Simulation summary

formula  symmetry  system  method  remark  result
HfF$_{4}$($\bar{1}$11)  -  reaction Hf* + 4 F* + 3 Hhfac(g) → Hf vacancy + HfF(hfac)3(g) + 3 HF(g) at a top Hf atom (originally bonded to 6 F), 1.78 nm² cell  HSE06-D3(BJ)//r2SCAN+rVV10  r2SCAN+rVV10 missed its lab check on which materials etch  overall energy of reaction per atom etched 2.33 eV
cubic cobalt disilicide (CoSi$_{2}$)  Fm$\bar{3}$m  Sb randomly substituted for Si, 2.9 per 100 lattice sites, or 4% of the Si sites  r2SCAN on PBEsol geometries  -  approximate Co share of the projected DOS at the Fermi level 78 %; approximate Si share of the projected DOS at the Fermi level 21 %; approximate Sb share of the projected DOS at the Fermi level 1 %